[BEEF-vdW] Co2Cu2Al (space group #139), (001)-oriented surface, 21.3 Å thick: computed band gap = 0.00 eV
[DFT-PBEsol] HfPdIn (space group #189), (10-10)-oriented surface, 19.7 Å thick: computed band gap = 0.00 eV
[HISS] Y2ScRh3 (space group #65), (010)-oriented surface, 14.1 Å thick: computed band gap = 0.00 eV
[HSE06+D3(BJ)] ZnRe2O8 (space group P-3m1), sheet, 1 layer: computed band gap = 5.58 eV
[N12] NbCu2 (space group #191): computed band gap = 0.00 eV
[hybrid DFT (HSE06)] K2Li2HfSe4 (space group #12), (010)-oriented surface, 4.0 Å thick: computed band gap = 3.47 eV
[rev-vdW-DF2] AuGaS2 (space group Cc), (010) surface, 8.4 Å film: computed band gap = 1.72 eV
[DFT (r2SCAN)] MgScNi (space group P4/mmm), (110) surface, 6.7 Å film: computed band gap = 0.00 eV
[hybrid DFT (HSE06)] CaPdAs2 (space group #63), (001)-oriented surface, 6.9 Å thick: computed band gap = 0.00 eV
[DFT (r2SCAN)] ScMoB2 (space group #38), (010)-oriented surface, 6.5 Å thick: computed band gap = 0.00 eV
[r²SCAN-L] Sc6P2As3Sb (space group #12): computed band gap = 0.00 eV
[HSE06+D3] Zr4SO3H4Br4 (space group #160): computed band gap = 3.93 eV
[hybrid DFT (HSE06)] Pd3Au2Al (space group #65), (010)-oriented surface, 18.6 Å thick: computed band gap = 0.00 eV
[hybrid DFT (HSE06)] InAl2N3 (space group #9): computed band gap = 3.26 eV
[CAM-B3LYP] ZnHg2Te3 (space group #36): computed band gap = 2.97 eV
[sX-LDA] AgZnInSe3 (space group #8), (010)-oriented surface, 8.3 Å thick: computed band gap = 1.97 eV
[hybrid DFT (HSE06)] CdGa2SnO6 (space group #15), (001)-oriented surface, 5.5 Å thick: computed band gap = 2.99 eV
[hybrid DFT (HSE06)] Sc2RuNi (space group #225), (110)-oriented surface, 8.9 Å thick: computed band gap = 0.00 eV
[DFT (LDA)] IrPdSi2 (space group #11), (010)-oriented surface, 7.0 Å thick: computed band gap = 0.00 eV
[PBEsol+DMFT] Ti4MoBi (space group C2/m), (110) surface, 12.9 Å film: computed band gap = 0.00 eV
[GW (G0W0@r²SCAN)] LiAg3Cd2Ge2Se6Te2 (space group #1): computed band gap = 0.90 eV
[hybrid DFT (HSE06)] LuScO2 (space group #166): computed band gap = 0.00 eV
[hybrid DFT (HSE06)] La4AlIn3Se8 (space group #8): computed band gap = 0.47 eV
[HSE12s+SOC] PtNiZn3 (space group #15), (001)-oriented surface, 4.3 Å thick: computed band gap = 0.00 eV
[r²SCAN+rVV10] BeZn3Se4 (space group R3m), (11-20) surface, 3.9 Å film: computed band gap = 3.23 eV
[DFT (LDA)] Ba5Mg4Ga (space group #123), (110)-oriented surface, 8.8 Å thick: computed band gap = 0.00 eV
[HSEsol] Sr4Pd4Au4As4BiSb3 (space group #107): computed band gap = 0.00 eV
[hybrid DFT (HSE06)] Zr2CoGe (space group #11), (001)-oriented surface, 6.9 Å thick: computed band gap = 0.00 eV
[hybrid DFT (HSE06)] Sc4CS3 (space group I4/mmm), (100) surface, 12.6 Å film: computed band gap = 0.00 eV
[SOGGA] Ba3Zn2Ge2 (space group Immm): computed band gap = 0.00 eV
[DFT (r2SCAN)] Y8Ni4AlGa3 (space group #139): computed band gap = 0.00 eV
[HSEsol+SOC] Ti3Te, thin (111)-oriented layer, around 7 Å in thickness: computed band gap = 0.00 eV